DFT results

Na2NiAl10O17 (R-3m)
functional: r²SCAN
bulk modulus K: 158 GPa

Ca₉O₄₀Re₁₀ (I4̄, #82)
functional: r²SCAN
bulk modulus K: 69 GPa

Si₄Y₅ (P2₁/c, #14)
functional: r²SCAN
formation energy from the elements: -0.84 eV/atom

Ba₂BiO₆Ru (101̄0) (P6₃/mmc, #194)
functional: r²SCAN
ionisation energy: 3.94 eV

Cs8Sn7MoI8O48 (C2)
functional: r²SCAN
formation energy from the elements: -1.18 eV/atom

Pd₄TiZn₃ (P2₁, #4)
functional: r²SCAN
volume: 14.4 Å3/atom

BrHfIN₂Zr (P2₁/m, #11)
functional: r²SCAN
D_calc: 5.83 g cm⁻³
energy above the convex hull of competing phases: 5 meV per atom
cohesive energy: 5.81 eV/atom

Al₂Ba₆Ga₁₀O₂₅ (C2, #5)
functional: r²SCAN
volume: 15.4 Å3/atom